{"formula": "cubic ordered Sc0.75In0.25N", "sg": "Pm-3m, No. 221", "xc": "HSEsol", "calculated smallest direct gap [eV]": 1.741}
{"formula": "rhombohedral TiSrO3", "sg": "R3m, No. 160", "case": "+2.25% biaxial strain in the (11-20) plane, other dimensions held", "xc": "r2SCANh", "remark": "doubtful: the cells may differ in a second way, such as a distortion that only some of them made, so their differences needn't come from the stated change", "calculated smallest direct gap [eV]": 4.151, "measured": "unstrained TiSrO3 (cubic perovskite): smallest direct gap 3.75 eV (298 K, Gamma-Gamma)"}
{"formula": "hexagonal ordered Ge1.5Si1.5N4", "sg": "P-6, No. 174", "case": "+1.2% biaxial strain in the (0001) plane", "xc": "PBE0@PBE", "calculated smallest direct gap [eV]": 4.952}
{"formula": "cubic ZrTiCaPbO6", "sg": "F-43m, No. 216", "xc": "HSE06", "calculated smallest direct gap [eV]": 4.057}
{"formula": "monoclinic Y2GeSnO7", "sg": "Cm, No. 8", "case": "-2.25% biaxial strain in the (010) plane, other dimensions held", "xc": "optB88-vdW", "calculated smallest direct gap [eV]": 3.510}
{"formula": "Cs3Sb2I9", "sg": "P-3m1", "case": "+1.6% biaxial strain in the (0001) plane", "xc": "HSE06@PBE", "calculated smallest direct gap [eV]": 2.032}
{"formula": "As2Te3", "case": "sheet", "xc": "r2SCAN+D3(BJ)", "calculated smallest direct gap [eV]": 0.980}
{"formula": "InGa2AlAs4", "sg": "Pm", "case": "+0.8% uniaxial strain along [010]", "xc": "PBE", "calculated smallest direct gap [eV]": 0.565}
{"formula": "orthorhombic ordered PbS0.125Te0.875", "sg": "Pmmm, No. 47", "xc": "LDA", "calculated smallest direct gap [eV]": 0.428}
{"formula": "layered perovskite Ta2LaRbO7", "case": "+3% biaxial strain in the (110) plane", "xc": "HSE06@PBE", "calculated smallest direct gap [eV]": 4.267}
{"formula": "monoclinic AlGaIn4P6", "sg": "Cm, No. 8", "case": "+3% uniaxial strain along [100]", "xc": "r2SCAN", "calculated smallest direct gap [eV]": 1.387}
{"formula": "trigonal ordered Cd0.5Zn0.5Te", "sg": "P3m1, No. 156", "xc": "rSCAN", "calculated smallest direct gap [eV]": 1.089}
{"formula": "tetragonal PdS", "case": "at 12 GPa", "xc": "PBEsol", "remark": "doubtful: the gap is so narrow that the bands may be crossed or inverted", "calculated smallest direct gap [eV]": 0.238, "measured": "PdS (P42/m): band gap 1.6 eV (approximate, n-type)"}
{"formula": "monoclinic Sb2AsPO10", "sg": "C2, No. 5", "case": "-2.25% uniaxial strain along [001], other dimensions held", "xc": "HSE06@PBE", "calculated smallest direct gap [eV]": 4.053}
{"formula": "trigonal Zn3S2Se", "sg": "P3m1, No. 156", "case": "-1% biaxial strain in the (0001) plane", "xc": "PBEsol", "calculated smallest direct gap [eV]": 1.408}
{"formula": "cubic perovskite CdCsF3", "xc": "GW (G0W0 from PBE)", "calculated smallest direct gap [eV]": 7.487}
{"formula": "1T-HfS2", "sg": "P-3m1, No. 164", "case": "+3% biaxial strain in the (0001) plane", "xc": "r2SCAN", "calculated smallest direct gap [eV]": 1.671}
{"formula": "trigonal ordered MoS1.5Se0.5", "sg": "P3m1, No. 156", "case": "+3% uniaxial strain along [1-100]", "xc": "PBE+D3(BJ)", "calculated smallest direct gap [eV]": 1.169}
{"formula": "rock-salt NaBr", "sg": "Fm-3m, No. 225", "xc": "GW (G0W0 from PBE)", "calculated smallest direct gap [eV]": 6.403, "measured": "band gap 7.4 eV"}
{"formula": "WZ AlAs", "case": "+3% biaxial strain in the (0001) plane, other dimensions held", "xc": "PBE0@PBE", "calculated smallest direct gap [eV]": 2.590, "measured": "unstrained AlAs (zincblende, F-43m): smallest direct gap 3.03 eV (300 K, excitonic gap, high impurity content, photoluminescence)"}
{"formula": "tetragonal Al2LuYO6", "sg": "I-42m, No. 121", "case": "at 20 GPa", "xc": "PBE0@PBE", "calculated smallest direct gap [eV]": 6.364}
{"formula": "tetragonal Cs3BrI2", "sg": "P4/mmm, No. 123", "case": "+0.5% biaxial strain in the (001) plane", "xc": "PBEsol", "calculated smallest direct gap [eV]": 3.865}
{"formula": "hexagonal AsI3", "sg": "P6_3, No. 173", "case": "on the lattice of PI3", "xc": "HSE06@PBE", "calculated smallest direct gap [eV]": 2.743}
{"formula": "2H-GaAs", "xc": "GW (G0W0 from PBE)", "calculated smallest direct gap [eV]": 1.269, "measured": "GaAs (cubic, F-43m): band gap 1.42 eV (direct)"}